Calculated properties

Formula; Theory; Remark; Thermochemical threshold at 0 K [eV]
the gas-phase dissociative electron attachment e⁻ + BMe2(O2CH) → BMe2 + O2CH⁻; r2SCAN-D4//ωB97X-D3(BJ); not checked against measurements; 2.04
gas-phase dissociative electron attachment e⁻ + GeH(NMe2)2 → Ge(NMe2)2 + H⁻; r2SCAN-D4//ωB97X-D3(BJ); not checked against measurements; 0.76
dissociative ionization of gas-phase RuHF₃ by electron impact to give RuF₃⁺ + H + 2e⁻; B2GP-PLYP-D3(BJ)//ωB97X-D3(BJ); "not checked against measurements; a ground state's spin is unsure"; 12.82
reaction HfF₂(NH₂)(g) + e⁻ → HfF(NH₂)(g) + F⁻(g); PBE0-D3(BJ)//ωB97X-D3(BJ); "not checked against measurements; the spin-orbit correction may lower a closed shell slightly too much"; 3.56
the gas-phase dissociative ionization e⁻ + AsH2(OH) → AsH(OH) + H⁺ + 2 e⁻; ωB97M-V//ωB97X-D3(BJ); not checked against measurements; 16.36
dissociative ionization of gas-phase PbOF by electron impact to give PbO⁺ + F + 2e⁻; CCSD(T)//ωB97X-D3(BJ); not checked against measurements; 11.94
electron-attachment-induced fragmentation of vapor-phase InH₂Cl into InHCl⁻ and neutral H; CCSD(T)//ωB97X-D3(BJ); not checked against measurements; 0.70
the gas-phase dissociative electron attachment e⁻ + RuO → Ru + O⁻; CCSD(T)//ωB97X-D3(BJ); "not checked against measurements; some of this molecule's thresholds have a large triples correction; an atom's spin-orbit lowering may be too small"; 3.45
gas-phase dissociative ionization e⁻ + BH2(NEtMe) → BH(NEtMe) + H⁺ + 2 e⁻; PBE0-D3(BJ)//ωB97X-D3(BJ); not checked against measurements; 17.97
gas-phase dissociative ionization e⁻ + AlHEt → AlEt⁺ + H + 2 e⁻; ωB97M-V//ωB97X-D3(BJ); not checked against measurements; 9.31
the gas-phase dissociative electron attachment e⁻ + TeH(NMe2) → Te(NMe2) + H⁻; r2SCAN-D4//ωB97X-D3(BJ); not checked against measurements; 1.73
the gas-phase dissociative ionization e⁻ + SnCl3I → SnCl2I⁺ + Cl + 2 e⁻; PBE0-D3(BJ)//ωB97X-D3(BJ); not checked against measurements; 11.72